Calculations on BiInTe in Pnma with r2SCANh yield a cell volume per atom of 36.1 Å3/atom. Calculations on InAsSe in Pnma with AMSET (on r2SCAN's bands) yield an electron mobility in the photodiode of 274.5 cm2/V·s and a hole mobility in the photodiode of 61.7 cm2/V·s. With DFT-r2SCAN, we obtain for BaPd2SnAs in P21/m a phonon-limited resistivity at 300 K along the most conductive direction (r2SCAN) of 31.53 uOhm cm, a ρ_max/ρ_min over crystal directions in r2SCAN of 1.70, a Ziman resistivity ρ_e-ph at T = 77 K (r²SCAN) of 7.71 uOhm cm, a phonon-limited TCR at 300 K of 0.344 % per K, a r2SCAN Drude scattering time τ at 300 K of 6.6 fs and a ħω_p (r²SCAN) of 4.50 eV. Calculations on Al2Te2Se in Cc with r2SCAN+rVV10 yield a shear modulus μ of 20 GPa and a tensile modulus of 48 GPa. Calculations on Na3InO3 in P-1 with DFT-r2SCAN yield a theoretical density of 3.64 g cm⁻³, a decomposition energy (negative if stable) of 58 meV atom⁻¹ and an E_coh of 3.62 eV atom⁻¹. Calculations on RbHf2Se6 in Immm with r2SCAN+rVV10 yield a formation energy per atom of -1.31 eV atom⁻¹. Calculations on MgZn4Te5 in P3m1 with r2SCAN+rVV10 yield a formation energy per atom of -0.62 eV atom⁻¹. Calculations on Ba2Te3 in P-1 with DFT-r2SCAN yield an incompressibility of 28 GPa. With DFT-PBEsol, we obtain for the (101) surface of Sr4CdTl3 in I4/mmm an electron work function of 2.82 eV. Calculations on Li2SnSeS2 in Cmc21 with strained cells' stresses (r2SCAN+rVV10) yield a P-wave modulus M as provided to AMSET of 52 GPa. Calculations on the (11-2) face of Ag2CdSiSe3S in Cm with DFT-r2SCAN yield a surface energy σ of 0.36 J m⁻². With DFT-r2SCAN, we obtain for Mg2(BO3)F in Pnma a calculated smallest direct gap of 5.44 eV. Calculations on ScAg5 in C2/m with DFT-r2SCAN yield a shear modulus μ of 31 GPa and a tensile modulus of 85 GPa. With DFT-r2SCAN, we obtain for V2Fe3Si in I41/amd a theoretical density of 6.88 g cm⁻³, a decomposition energy (negative if stable) of 107 meV atom⁻¹, an E_coh of 4.87 eV atom⁻¹ and a DOS(E_F) of 0.51 per eV per atom. Calculations on RbAu2AsS4 in I222 with r2SCAN+rVV10 yield a formation energy per atom of -0.40 eV atom⁻¹. Calculations on B4 MgSe with DFT-r2SCAN yield a lattice thermal conductivity along the a axis at 300 K from the Boltzmann transport equation with r2SCAN of 23.58 W/mK, a BTE-calculated b-direction phonon thermal conductivity κ_ph at 300 K in r2SCAN of 23.58 W/mK, a κ_L along c at 300 K (r2SCAN-BTE) of 27.47 W/mK, a phonon mean-free-path at a normalised accumulated thermal conductivity of 0.5 at 300 K (Peierls–Boltzmann equation, r²SCAN) of 87.9 nm, a Tr(κ_L)/3 of the isotopically pure material at 300 K (BTE, r2SCAN functional) of 27.43 W/mK and a 4-phonon to total scattering rate ratio for heat-carrying modes (phonon BTE, r2SCAN, 300 K) of 18.3 %. Experimentally, InP (F-43m) has a surface energy of 0.86 J/m² ((110) face, fracture surface energy). Calculations on the (311) face of rocksalt InP with DFT-r2SCAN (remark: perhaps lowered by a distortion) yield a surface energy σ of 0.51 J m⁻². Calculations on Ge3Te4 in R-3m with Boltzmann equation in the hybrid HSE06+D3 (remark: without scattering by electrons; metallic, and in good metals electrons carry most of the heat; the lattice part leaves out scattering by electrons, so may be too high) yield an electronic thermal conductivity at 300 K from the Wiedemann–Franz law (r2SCAN) of 10.00 W/mK, a ratio of largest to smallest principal lattice thermal conductivity at 300 K from the phonon Boltzmann equation at the HSE06 level of 2.42, a min. principal κ_L (300 K, BTE, HSE06) of 1.37 W/mK and a Tr(κ_ph)/3 at 300 K at the HSE06 level of 2.66 W/mK. Calculations on AgMoO2(AsO4) in P212121 with DFT-HSE06 yield a calculated smallest direct gap of 3.39 eV. Calculations on In3AsSe6 in P-1 (temperature: 300, grain: 20, mass of: Se, mass: 127.6) with Boltzmann equation in r2SCAN+rVV10, with Se's mass set to 127.6 yield a mean phonon thermal conductivity κ_ph for 20 nm grains at 300 K from the Boltzmann transport equation with r2SCAN force constants and an altered mass for one atomic species of 0.53 W/mK. Calculations on Ga2BiAs in P-4m2 with r2SCAN+rVV10 yield a formation energy per atom of -0.15 eV atom⁻¹. With DD-RSH-CAM, we obtain for Ca4Al2Si2O11 in Cc a calculated DD-RSH-CAM E_g(min. direct) − E_g(fundamental) of 0.01 eV. Calculations on the (110) face of cubic perovskite BaBiO3 with DFT-r2SCAN yield a surface energy σ of 0.51 J m⁻². Calculations on chalcopyrite BeSnP2 (temperature: 300, grain: 20, mass of: Be, mass: 24.3) with Boltzmann equation in r2SCAN, with Be's mass set to 24.3 yield an off-diagonal share of the phonon thermal conductivity at 300 K from r2SCAN Boltzmann transport with one atomic species assigned a different mass of 1.00 %, a Γ_4ph/Γ_total of heat-carrying phonons at 300 K (r2SCAN, BTE, mass of one element changed) of 4.0 %, a phonon MFP at 50% κ_L accumulation at 300 K from the r2SCAN BTE with the atomic mass of one element modified of 287.1 nm, an a-axis lattice thermal conductivity κ_lat at 300 K with mass substitution on one element (r2SCAN, phonon BTE) of 25.36 W/mK, a b-axis lattice thermal conductivity at 300 K (BTE, r2SCAN) with the atomic mass of one element changed of 25.36 W/mK and a c-axis lattice thermal conductivity at 300 K from the Boltzmann transport equation in r2SCAN with the atomic mass of one element altered of 24.01 W/mK. Calculations on SrHfGeO5 in C2/c with DFT-HSE06 yield a κ_L along the highest-κ_L direction (BTE, HSE06, 300 K) of 3.84 W/mK. With r2SCAN, with HSE06's ε∞, we obtain for CaMnO2 in R-3m a static ε_r of 21.0. With r2SCAN with independent particles and HSE06's gap, at long wavelengths, we obtain for ZnSn3Nb2O9 in Cm (gap: HSE06, wavelength: 589, thickness: 500) a static refractive index in the independent-particle approximation of 2.309 and an independent-particle birefringence Δn in the long-wavelength limit of 0.050. Calculations on LuAsO4 in I41/amd with G₀W₀@r2SCAN yield an onset energy of fast electron-initiated impact ionization (G0W0) of 12.69 eV, a calculated G0W0 band gap used for the impact ionization rates of 7.05 eV, a fast impact ionisation onset E_onset for holes (G₀W₀) of 17.7 eV and a G0W0 quasiparticle lifetime of electrons 15 eV above the conduction band minimum of 3.07 fs. Calculations on Na4CuO3 in Cc with r2SCAN+U yield a Debye sound velocity of 2.76 km/s, a longitudinal sound velocity along the fastest direction of 5.61 km/s, a min. single-crystal sound speed (all directions) of 1.95 km/s, an acoustic impedance Z (polycrystal) of 15.0 MRayl and a Cahill minimum thermal conductivity κ_min at 300 K of 0.85 W/mK. With r2SCAN, from the elastic constants, we obtain for B3 BeS a polycrystalline longitudinal sound velocity of 8.98 km/s, a transverse elastic wave velocity v_t of the polycrystalline material of 5.44 km/s and an elastic Debye temperature of 731 K. Calculations on RbBi4Se7 in C2/m with strained cells' stresses (r2SCAN+rVV10) yield a P-wave modulus M as provided to AMSET of 43 GPa. Calculations on Sc3VC4 in Immm with DFT-r2SCAN yield a max. atomic moment of 1.00 Bohr magnetons, a net magnetization of 0.00 T, an unsigned degree of spin polarisation at E_F of 0.00 % and an energy gain of the FM state over the most stable alternative spin configuration of -52 meV per magnetic atom.